V2CoRuAs2 (vanadium cobalt ruthenium arsenide) (P2_1/m), double counting: fixed, bands: pbesol, kelvin: 600 / PBEsol+DMFT at 600 K with a fixed double counting / spectral weight on magnetic ions normalised to the total at the poorer edge of the DMFT energy gap, assigned 0 if there is no gap or a broad band sets it: 0.00 %
ZnSiSb2 (R3m) / r2SCAN+D4 / E_form: 0.07 eV/atom
Rb3Cu2O5 (rubidium copper oxide) (Cmcm) / r2SCANh / E_form: -0.98 eV/atom
PdTa2O7 (C2/c) / r2SCAN+rVV10 / E_form: -2.31 eV/atom
TiCaP2O6 (P2_1) / r2SCAN+U / mass per unit volume: 3.19 g/cm3 / formation energy with respect to competing phases: 74 meV per atom
SrI2 (strontium iodide) (P4_2/nmc) / r2SCAN / mass per unit volume: 4.35 g/cm3 / E_coh: 3.34 eV/atom; vs experiment: SrI2 (Pbca): density = 4.42 g/cm³, cohesive energy = 234.3 kcal/mol (298 K)
Ag2Ir2O5 (silver iridium oxide) (P2_1/c) / r2SCAN / mean atomic volume: 11.7 Å³/atom
Ta13Ir12Cu2 (I4/mmm) / r2SCAN / shear modulus G: 109 GPa / modulus of elasticity: 288 GPa